DFT (r2SCAN) gives Fe2Co3Ge (space group P-3m1) an unscreened Drude plasma energy of 5.77 eV, a minimum principal-axis bare plasma energy ħω_p,min of 5.61 eV, a first (lowest) plasmon energy of 17.43 eV, a −ε_1/ε_2 at 633 nm of 0.20, a solar absorptance of an opaque sample of 42 % and a luminous transmittance of a 10 nm thick film of 22 %.
r2SCAN+rVV10 gives Rb₂CdP₂S₆ (space group P2₁/c, No. 14) a Bader volume averaged over Rb sites of 28.4 Å3, a Bader volume averaged over Cd sites of 17.2 Å3, a Bader volume averaged over P sites of 10.7 Å3 and a Bader volume averaged over S sites of 31.8 Å3.
DFT (r2SCAN) gives Zr₂Pd₂GaSb (space group I-42d, No. 122) a conduction-band effective mass of 0.68 m_e.
r2SCAN+U gives MnGa₂SbO₈ (space group Cmmm, No. 65) a local magnetic moment on Mn of 2.56 Bohr magnetons.
r2SCAN+rVV10 predicts that MgHg₂S₃ (space group Cmc2₁, No. 36) has an effective hole mass parallel to b of 1.0 m_e, a hole effective mass along a of 1.1 m_e and a m_h* along c of 1.7 m_e.
DFT (r2SCAN) gives FeRh3 (space group I4/mmm) a Fe 3d contribution to N(E_F) in states per eV per Fe atom of 0.44 and a Rh 4d contribution to N(E_F) in states per eV per Rh atom of 0.87.
DFT (r2SCAN) gives Zr2Rh (space group Cmcm) a Zr–Rh nearest-neighbor distance of 2.80 Å.
DFT (r2SCAN) gives Sr₂Pt₃Zn₅ (space group Ibam, No. 72) a Pt–Zn nearest-neighbor distance of 2.51 Å and a Sr–Zn nearest-neighbor distance of 3.18 Å.
DFT (r2SCAN) predicts that Ba2Pd6ZnP (space group R-3m) has a worst-axis ρ_0λ of 71.6 ×10⁻¹⁶ Ω m².
hybrid DFT (HSE06) predicts that KSrIrO3 (space group C2/m) has a largest magnitude of the magnetisation integrated over one Ir-centred atomic sphere of 0.91 Bohr magnetons and a largest magnitude of the magnetisation integrated over one O-centred atomic sphere of 0.23 Bohr magnetons.
r2SCAN+rVV10 gives CsNaSnBr₄ (space group P2₁/m, No. 11) a Na–Br nearest-neighbor distance of 2.70 Å, a Sn–Br nearest-neighbor distance of 2.79 Å and a Cs–Br nearest-neighbor distance of 3.39 Å.
r2SCAN+rVV10 predicts that SrSb (space group P6₃/mmc, No. 194) has an interband imaginary permittivity ε″ at 3 eV of 2.6 and an interband imaginary permittivity ε″ at 5 eV of 9.5.
DFT (r2SCAN) predicts that Ba₂GdNbO₆ (space group I4/m, No. 87) has an opposite-spin valence band edge below the VBM of 0.15 eV and a width of the fully spin-polarized energy window above the CBM of 0.15 eV.
DFT (r2SCAN) gives RhTe (space group P2₁/c, No. 14) (remark: metallic, and in good metals electrons carry most of the heat) a Pugh's ratio B/G of 2.08, a v_l of 4.38 km s⁻¹, a shear wave velocity of 2.37 km s⁻¹, an average acoustic velocity of 2.65 km s⁻¹, a Debye temperature (Θ_D) of 288 K and an amorphous limit of the lattice thermal conductivity of 0.68 W/(m·K).
DFT (r2SCAN) predicts that Sr2Ni3ZnGe4 (space group P-4m2) has a n(Ge 4p) per atom summed over filled states of 3.4 and a centre of gravity of the occupied Ge 4p states with respect to the Fermi energy of -2.86 eV.
DFT (r2SCAN) predicts that ordered Mg₀.₂Zn₀.₈ (space group Cmcm, No. 63) has an unscreened Drude plasma energy of 7.19 eV, a minimum principal-axis bare plasma energy ħω_p,min of 5.70 eV, a first (lowest) plasmon energy of 12.28 eV, a −ε_1/ε_2 at 633 nm of 1.2, a solar absorptance of an opaque sample of 16 % and a luminous transmittance of a 10 nm thick film of 11 %.
DFT (r2SCAN) predicts that MgHfRhIn (space group P4mm, No. 99) has an average volume per atom of 18.9 Å^3/atom.
hybrid DFT (HSE06) gives Rb₂MgHgF₆ (space group Fm-3m, No. 225) a computed electronic band gap of 5.15 eV.
DFT (r2SCAN) gives Ir₂InB (space group Imm2, No. 44) an Ir 5d contribution to N(E_F) in states per eV per Ir atom of 0.48, an In 5s contribution to N(E_F) in states per eV per In atom of 0.022, an In 5p contribution to N(E_F) in states per eV per In atom of 0.11 and a B 2p contribution to N(E_F) in states per eV per B atom of 0.12.
r2SCAN shifted to the HSE06 gap predicts that Mg3GaAs3 (space group Pnma) has a refractive index at 589 nm for light polarized along a of 4.61, a refractive index at 589 nm for light polarized along b of 4.12 and a refractive index n_c at 589 nm of 4.82.
hybrid DFT (HSE06) predicts that TbBr₂Cl (space group C2/m, No. 12) (remark: 4f levels left out) has a computed lowest direct bandgap of 5.06 eV.
DFT (r2SCAN) gives BiCu₃Se₃ (space group R-3, No. 148) an electron effective mass in the ab plane of 0.23 m_e and an effective electron mass in the c direction of 0.96 m_e.
DFT (r2SCAN) gives BaCu2Ga (space group R-3m) an average volume per atom of 22.5 Å^3/atom.
DFT (r2SCAN) predicts that ScZrPdCu (space group F-43m, No. 216) has an interband imaginary permittivity ε″ at 0.5 eV of 100, an interband imaginary permittivity ε″ at 0.75 eV of 48, an interband imaginary permittivity ε″ at 1 eV of 22, an interband imaginary permittivity ε″ at 1.25 eV of 14, an interband imaginary permittivity ε″ at 1.5 eV of 12 and an interband imaginary permittivity ε″ at 2 eV of 7.4.